1. an extra Ag atom in phosphosilicate glass with one P to eight Si, charge 0, mean over cells: r²SCAN (remark: not checked against measurements; the glass is a bond-switching model) diffusion barrier for 10 Å of travel starting at the global-minimum site 0.92 eV
2. gas-phase dissociative electron attachment e⁻ + Zr(vinyl)(NMe2)3 → Zr(vinyl)(NMe2)2 + NMe2⁻: B2GP-PLYP-D3(BJ)//ωB97X-D3(BJ) (remark: not checked against measurements) thermodynamic energy threshold E_thr at 0 K 3.44 eV
3. hexagonal lanthanum(III) oxide, complex formed by substitutional Zr on the La site and a vacancy on the O sublattice, charge +1, on the O site with 6 La at 2.73 Å, atom: Zr with 5 O at 2.05 to 2.23 Å, part of the defect: PBEsol ΔSCF on r²SCAN geometries (remark: such values missed their lab check, which had only other elements; less sure, as charge may have moved towards the hole) ΔE_B(Zr 3d) relative to Zr_La (q = +1) -0.76 eV
4. zinc-blende ZnS in F-43m, Pt on Zn's site: DD-RSH-CAM (remark: spin-orbit coupling matters here, and is left out; a charge may not be stable; less sure for a partly filled d or f shell) charge-state transition level (-/2-) referenced to the VBM 3.44 eV, charge-state transition level (-/2-) under the CBM 0.66 eV